DFT results

crystal	case	functional	remark	result
amorphous In-Ga-Zn oxide (In:Ga:Zn = 2:1:3)	14 O atoms (those within 4 Å of the defect) at an O vacancy holding two H (charge 0; as two H on metals; the missing O was bonded to 3 In and 1 Zn; nearest metals In at 2.0 Å, Zn at 2.3 Å, In at 2.5 Å, In at 2.5 Å and Zn at 2.6 Å)	DFT (r2SCAN)	not checked against measurements; a learned potential made the glass	mean initial-state chemical shift in O 1s binding energy with respect to the same sites in the defect-free host 0.02 eV
amorphous multicomponent oxide with In, Ga and Zn cations in a mole ratio of 1:4:1	13 O atoms (those within 4 Å of the defect) at an O vacancy holding one H (charge -1; as H on metal; the missing O was bonded to 1 In, 2 Ga and 1 Zn; nearest metals Ga at 1.7 Å, Zn at 2.1 Å, In at 2.3 Å, Ga at 2.6 Å and Ga at 3.4 Å)	DFT (r2SCAN)	not checked against measurements; a learned potential made the glass; metals trap two of the electrons, and in HSE06 such forms are almost never as stable as charge +1; includes a lasting rearrangement of the glass; without the cell's charged background, about 0.2 eV higher per unit of positive charge	mean initial-state chemical shift in O 1s binding energy with respect to the same sites in the defect-free host -0.05 eV
amorphous multicomponent oxide with In, Ga and Zn cations in a mole ratio of 2:1:1	10 O atoms (those within 4 Å of the defect) at interstitial H (charge -1; as H on metal; nearest metals In at 1.8 Å, In at 2.7 Å, Zn at 2.8 Å, Zn at 2.9 Å and Zn at 3.5 Å)	DFT (r2SCAN)	not checked against measurements; a learned potential made the glass; usually not the lowest form at this charge; without the cell's charged background, about 0.2 eV higher per unit of positive charge	mean initial-state chemical shift in O 1s binding energy with respect to the same sites in the defect-free host -0.03 eV
amorphous In-Ga-Zn oxide (In:Ga:Zn = 1:1:2)	11 O atoms (those within 4 Å of the defect) at interstitial H (charge -1; as H on metal; nearest metals Zn at 1.6 Å, In at 1.9 Å, Ga at 2.5 Å, Ga at 3.0 Å and Ga at 3.4 Å)	DFT (r2SCAN)	not checked against measurements; a learned potential made the glass; usually not the lowest form at this charge; includes a lasting rearrangement of the glass; without the cell's charged background, about 0.2 eV higher per unit of positive charge	mean initial-state chemical shift in O 1s binding energy with respect to the same sites in the defect-free host -0.08 eV
indium gallium oxide (amorphous, 3 In per 1 Ga)	11 non-hydroxyl O atoms (those within 4 Å of the defect) at interstitial H (charge -1; as a hydroxyl; nearest metals In at 2.4 Å, Ga at 2.6 Å, In at 2.6 Å, In at 2.7 Å and In at 2.8 Å)	DFT (r2SCAN)	not checked against measurements; a learned potential made the glass; it may ionize in a larger cell; metals trap two of the electrons, and in HSE06 such forms are almost never as stable as charge +1; without the cell's charged background, about 0.2 eV higher per unit of positive charge	mean initial-state chemical shift in O 1s binding energy with respect to the same sites in the defect-free host -0.06 eV
non-crystalline InGaZnO4	19 O atoms (those within 4 Å of the defect) at an O vacancy with one H 4.2 Å away (charge -1; as H on metal; the missing O was bonded to 2 In, 1 Ga and 1 Zn; the metals nearest to the vacant site are In at 1.6 Å, In at 2.0 Å, Zn at 2.2 Å, Ga at 3.3 Å and Ga at 3.4 Å)	DFT (r2SCAN)	not checked against measurements; a learned potential made the glass; metals trap two of the electrons, and in HSE06 such forms are almost never as stable as charge +1; without the cell's charged background, about 0.2 eV higher per unit of positive charge	mean initial-state chemical shift in O 1s binding energy with respect to the same sites in the defect-free host 0.01 eV
orthorhombic HfO2(100)/amorphous Al2O3 stack	model's 8 O atoms bonded to two Al and one Hf in the amorphous Al2O3 in a stack	PBEsol on HSE06 geometries	atoms' shifts narrowly missed their lab check; one small model of the interface	average initial-state binding-energy shift ΔE_B of the O 1s level from its mean in the interior of the amorphous Al2O3 -0.09 eV; lowest initial-state shift ΔE_B of the O 1s level relative to its mean in the interior of the amorphous Al2O3 -0.54 eV; maximum initial-state O 1s core-level shift relative to the mean line inside the amorphous Al2O3 0.26 eV
indium gallium oxide (amorphous, 1 In per 1 Ga)	9 O atoms (those within 4 Å of the defect) at interstitial H (charge -1; as H on metal; nearest metals Ga at 1.7 Å, In at 1.9 Å, Ga at 2.9 Å, Ga at 3.0 Å and In at 3.5 Å)	DFT (r2SCAN)	not checked against measurements; a learned potential made the glass; usually not the lowest form at this charge; without the cell's charged background, about 0.2 eV higher per unit of positive charge	mean initial-state chemical shift in O 1s binding energy with respect to the same sites in the defect-free host -0.27 eV
amorphous In-Ga-Zn oxide (In:Ga:Zn = 5:1:6)	16 non-hydroxyl O atoms (those within 4 Å of the defect) at two interstitial H from a split H2 (charge 0; as one H on metal and a hydroxyl; the metals nearest to either H are Zn at 1.7 Å, Zn at 1.8 Å, In at 2.7 Å, Zn at 2.7 Å and Zn at 2.7 Å)	DFT (r2SCAN)	not checked against measurements; a learned potential made the glass	mean initial-state chemical shift in O 1s binding energy with respect to the same sites in the defect-free host 0.01 eV
gallium zinc oxide (amorphous, 1 Ga per 2 Zn)	11 O atoms (those within 4 Å of the defect) at an O vacancy (charge +2; the missing O was bonded to 1 Ga and 2 Zn; nearest metals Zn at 2.3 Å, Zn at 2.6 Å, Ga at 2.9 Å, Zn at 3.1 Å and Zn at 3.1 Å)	DFT (r2SCAN)	not checked against measurements; a learned potential made the glass; without the cell's charged background, about 0.2 eV higher per unit of positive charge	mean initial-state chemical shift in O 1s binding energy with respect to the same sites in the defect-free host 0.11 eV
amorphous multicomponent oxide with In, Ga and Zn cations in a mole ratio of 2:3:1	102 O atoms, quenched structure 6, no defects	DFT (r2SCAN)	not checked against measurements; a learned potential made the glass	average initial-state O 1s binding energy shift of the 28 atoms bonded to 1 In and 2 Ga, relative to the average over all O atoms -0.10 eV; average initial-state O 1s binding energy shift of the 5 atoms coordinated by 1 In, 2 Ga and 1 Zn relative to the overall O average 0.55 eV; average initial-state O 1s binding energy shift of the 7 atoms coordinated by 1 In, 1 Ga and 1 Zn relative to the overall O average -0.15 eV; average initial-state O 1s binding energy shift of the 5 atoms coordinated by 1 In, 1 Ga and 2 Zn relative to the overall O average 0.33 eV
amorphous In-Ga-Zn oxide (In:Ga:Zn = 3:1:1)	9 non-hydroxyl O atoms (those within 4 Å of the defect) at interstitial H (charge +1; as a hydroxyl; nearest metals Ga at 2.4 Å, In at 2.6 Å, In at 2.7 Å, Zn at 2.8 Å and In at 3.0 Å)	DFT (r2SCAN)	not checked against measurements; a learned potential made the glass; without the cell's charged background, about 0.2 eV higher per unit of positive charge	mean initial-state chemical shift in O 1s binding energy with respect to the same sites in the defect-free host 0.08 eV
amorphous Ga2O3	12 O atoms (those within 4 Å of the defect) at interstitial H (charge -1; as H on metal; nearest metals Ga at 1.6 Å, Ga at 1.9 Å, Ga at 2.9 Å, Ga at 3.0 Å and Ga at 3.4 Å)	DFT (r2SCAN)	not checked against measurements; a learned potential made the glass; usually not the lowest form at this charge; includes a lasting rearrangement of the glass; without the cell's charged background, about 0.2 eV higher per unit of positive charge	mean initial-state chemical shift in O 1s binding energy with respect to the same sites in the defect-free host -0.19 eV
indium zinc oxide (amorphous, 1 In per 1 Zn)	10 O atoms (those within 4 Å of the defect) at interstitial H (charge -1; as H on metal; nearest metals Zn at 1.6 Å, In at 1.9 Å, Zn at 2.2 Å, In at 3.2 Å and In at 3.2 Å)	DFT (r2SCAN)	not checked against measurements; a learned potential made the glass; usually not the lowest form at this charge; without the cell's charged background, about 0.2 eV higher per unit of positive charge	mean initial-state chemical shift in O 1s binding energy with respect to the same sites in the defect-free host -0.19 eV
amorphous In-Ga-Zn oxide (In:Ga:Zn = 3:2:1)	15 O atoms (those within 4 Å of the defect) at interstitial H (charge -1; as H on metal; nearest metals Zn at 1.7 Å, Zn at 1.8 Å, Ga at 3.1 Å, Zn at 3.1 Å and Ga at 3.2 Å)	DFT (r2SCAN)	not checked against measurements; a learned potential made the glass; usually not the lowest form at this charge; without the cell's charged background, about 0.2 eV higher per unit of positive charge	mean initial-state chemical shift in O 1s binding energy with respect to the same sites in the defect-free host -0.17 eV
amorphous In-Ga-Zn oxide (In:Ga:Zn = 1:3:2)	11 non-hydroxyl O atoms (those within 4 Å of the defect) at interstitial H (charge -1; as a hydroxyl; nearest metals Zn at 2.4 Å, Zn at 2.4 Å, Zn at 2.4 Å, Ga at 2.6 Å and In at 2.7 Å)	DFT (r2SCAN)	not checked against measurements; a learned potential made the glass; metals trap two of the electrons, and in HSE06 such forms are almost never as stable as charge +1; includes a lasting rearrangement of the glass; without the cell's charged background, about 0.2 eV higher per unit of positive charge	mean initial-state chemical shift in O 1s binding energy with respect to the same sites in the defect-free host -0.13 eV
amorphous multicomponent oxide with In, Ga and Zn cations in a mole ratio of 1:3:6	18 O atoms (those within 4 Å of the defect) at an O vacancy with one H 2.9 Å away (charge -1; as H on metal; the missing O was bonded to 1 Ga and 2 Zn; the metals nearest to the vacant site are Ga at 1.5 Å, Zn at 1.7 Å, Zn at 1.8 Å, Zn at 2.7 Å and Ga at 3.3 Å)	DFT (r2SCAN)	not checked against measurements; a learned potential made the glass; metals trap two of the electrons, and in HSE06 such forms are almost never as stable as charge +1; without the cell's charged background, about 0.2 eV higher per unit of positive charge	mean initial-state chemical shift in O 1s binding energy with respect to the same sites in the defect-free host -0.17 eV
amorphous In-Zn oxide (In:Zn = 1:5)	12 O atoms (those within 4 Å of the defect) at an O vacancy (charge 0; the missing O was bonded to 1 In and 3 Zn; nearest metals Zn at 1.6 Å, Zn at 2.1 Å, Zn at 2.3 Å, In at 2.6 Å and Zn at 3.3 Å)	DFT (r2SCAN)	not checked against measurements; a learned potential made the glass	mean initial-state chemical shift in O 1s binding energy with respect to the same sites in the defect-free host 0.00 eV
gallium zinc oxide (amorphous, 1 Ga per 5 Zn)	12 O atoms (those within 4 Å of the defect) at an O vacancy (charge 0; the missing O was bonded to 4 Zn; nearest metals Zn at 1.6 Å, Zn at 1.7 Å, Zn at 1.9 Å, Zn at 2.4 Å and Zn at 3.1 Å)	DFT (r2SCAN)	not checked against measurements; a learned potential made the glass	mean initial-state chemical shift in O 1s binding energy with respect to the same sites in the defect-free host -0.18 eV
indium zinc oxide (amorphous, 2 In per 1 Zn)	12 non-hydroxyl O atoms (those within 4 Å of the defect) at interstitial H (charge +1; as a hydroxyl; nearest metals Zn at 2.3 Å, In at 2.6 Å, In at 2.7 Å, In at 2.8 Å and In at 3.0 Å)	DFT (r2SCAN)	not checked against measurements; a learned potential made the glass; without the cell's charged background, about 0.2 eV higher per unit of positive charge	mean initial-state chemical shift in O 1s binding energy with respect to the same sites in the defect-free host 0.16 eV
amorphous multicomponent oxide with In, Ga and Zn cations in a mole ratio of 5:1:3	96 O atoms, quenched structure 5, no defects	DFT (r2SCAN)	not checked against measurements; a learned potential made the glass	average initial-state O 1s binding energy shift of the 8 atoms bonded to 2 In and 1 Ga, relative to the average over all O atoms 0.01 eV; average initial-state O 1s binding energy shift of the 3 atoms coordinated by 2 In, 1 Ga and 1 Zn relative to the overall O average 0.35 eV; average initial-state O 1s binding energy shift of the 7 atoms bonded to 2 In and 1 Zn, relative to the average over all O atoms -0.39 eV; average initial-state O 1s binding energy shift of the 18 atoms bonded to 2 In and 2 Zn, relative to the average over all O atoms -0.04 eV; initial-state contribution to the oxygen 1s binding-energy shift, averaged over the 3 atoms bonded to 3 In and referenced to the average of all oxygen atoms -0.22 eV; average initial-state O 1s binding energy shift of the 17 atoms bonded to 3 In and 1 Zn, relative to the average over all O atoms 0.09 eV
amorphous multicomponent oxide with In, Ga and Zn cations in a mole ratio of 1:1:4	13 O atoms (those within 4 Å of the defect) at an O vacancy (charge 0; the missing O was bonded to 3 Zn; nearest metals Zn at 1.6 Å, Zn at 1.7 Å, Zn at 2.1 Å, Zn at 3.0 Å and Zn at 3.0 Å)	DFT (r2SCAN)	not checked against measurements; a learned potential made the glass	mean initial-state chemical shift in O 1s binding energy with respect to the same sites in the defect-free host 0.07 eV
amorphous In-Ga oxide (In:Ga = 1:5)	14 non-hydroxyl O atoms (those within 4 Å of the defect) at interstitial H (charge +1; as a hydroxyl; nearest metals Ga at 2.4 Å, Ga at 2.6 Å, Ga at 2.9 Å, Ga at 2.9 Å and In at 3.1 Å)	DFT (r2SCAN)	not checked against measurements; a learned potential made the glass; includes a lasting rearrangement of the glass; without the cell's charged background, about 0.2 eV higher per unit of positive charge	mean initial-state chemical shift in O 1s binding energy with respect to the same sites in the defect-free host 0.05 eV
gallium zinc oxide (amorphous, 2 Ga per 1 Zn)	14 non-hydroxyl O atoms (those within 4 Å of the defect) at interstitial H (charge +1; as a hydroxyl; nearest metals Ga at 2.3 Å, Ga at 2.4 Å, Ga at 2.6 Å, Zn at 2.6 Å and Zn at 3.0 Å)	DFT (r2SCAN)	not checked against measurements; a learned potential made the glass; without the cell's charged background, about 0.2 eV higher per unit of positive charge	mean initial-state chemical shift in O 1s binding energy with respect to the same sites in the defect-free host 0.20 eV
amorphous In-Ga oxide (In:Ga = 1:2)	12 non-hydroxyl O atoms (those within 4 Å of the defect) at interstitial H (charge +1; as a hydroxyl; nearest metals Ga at 2.5 Å, In at 2.9 Å, In at 2.9 Å, Ga at 3.0 Å and Ga at 3.2 Å)	DFT (r2SCAN)	not checked against measurements; a learned potential made the glass; the structure isn't a minimum in HSE06; without the cell's charged background, about 0.2 eV higher per unit of positive charge	mean initial-state chemical shift in O 1s binding energy with respect to the same sites in the defect-free host 0.01 eV
amorphous In-Ga oxide (In:Ga = 2:1)	12 O atoms (those within 4 Å of the defect) at an O vacancy (charge +2; the missing O was bonded to 2 In and 1 Ga; nearest metals Ga at 2.0 Å, In at 2.3 Å, In at 2.5 Å, Ga at 2.7 Å and In at 3.0 Å)	DFT (r2SCAN)	not checked against measurements; a learned potential made the glass; without the cell's charged background, about 0.2 eV higher per unit of positive charge	mean initial-state chemical shift in O 1s binding energy with respect to the same sites in the defect-free host 0.13 eV
amorphous multicomponent oxide with In, Ga and Zn cations in a mole ratio of 3:1:2	12 O atoms (those within 4 Å of the defect) at an O vacancy (charge +2; the missing O was bonded to 2 In, 1 Ga and 1 Zn; nearest metals In at 1.9 Å, Ga at 2.0 Å, In at 2.6 Å, In at 2.9 Å and Zn at 3.2 Å)	DFT (r2SCAN)	not checked against measurements; a learned potential made the glass; includes a lasting rearrangement of the glass; without the cell's charged background, about 0.2 eV higher per unit of positive charge	mean initial-state chemical shift in O 1s binding energy with respect to the same sites in the defect-free host 0.11 eV
gallium zinc oxide (amorphous, 1 Ga per 1 Zn)	13 O atoms (those within 4 Å of the defect) at an O vacancy holding one H (charge -1; as H on metal; the missing O was bonded to 1 Ga and 2 Zn; nearest metals Zn at 1.5 Å, Zn at 2.1 Å, Ga at 2.7 Å, Ga at 2.9 Å and Ga at 3.4 Å)	DFT (r2SCAN)	not checked against measurements; a learned potential made the glass; metals trap two of the electrons; without the cell's charged background, about 0.2 eV higher per unit of positive charge	mean initial-state chemical shift in O 1s binding energy with respect to the same sites in the defect-free host -0.20 eV